{"compound": "ordered Hf0.75Ti0.25P", "space_group": "P-3m1", "method": "r2SCAN meta-GGA", "energy of formation [eV/atom]": -1.4}